crystal	symmetry	system	method	remark	result
ZnSiO3	Pnma	(001) surface, 9.6 Å film	r²SCAN+rVV10	-	surface energy 1.63 J/m²
Sc3InO2	Pmmn	neutral In-on-Sc antisite (12-fold site), 24-atom cell, from the pure elements	HSE06 hybrid DFT	doubtful: it includes the strain energy of another functional's geometry	formation energy 2.71 eV
TaHf2S4Se2	P3m1	neutral S monovacancy (V_S) (site 2 of 4), 36-atom cell, from the pure elements	optB88-vdW	doubtful: it includes the strain energy of another functional's geometry	formation energy 3.30 eV
SnCdSiO5	C2/c	In-on-Si substitution (In_Si), 1 in 4	HSE06 hybrid DFT	-	calculated widest gap near the Fermi level 2.003 eV; calculated gap between filled and empty levels 1.246 eV; net spin moment of the cell 1 μB; largest spin moment on one atom 0.408 μB
ordered Ba0.5Sr0.5Ag4Zn	P-6m2	-	r²SCAN+SOC	-	density of states within about 0.4 eV of the Fermi level 0.368 states/eV per atom; energy of mixing from SrAg4Zn and BaAg4Zn in the P-6m2 structure 0.361 meV/atom
TaNbW2	P4/mmm	(110) surface, 4.5 Å film	DFT (PBEsol)	-	surface energy 3.09 J/m²
HfCo2SiGe	Cmcm	-	r2SCAN meta-GGA	-	volume 13.6 Å³ per atom
Ba2ScBiO6 (barium scandium bismuth oxide)	R-3	-	HISS	-	calculated widest gap near the Fermi level 4.296 eV; calculated gap between filled and empty levels 4.296 eV